Calculated properties

Pt5GaP (P4/mmm)
functional: SevenNet-l3i5 (machine-learned potential)
lowest zone-center optical phonon frequency (negative if imaginary): 52.87 cm-1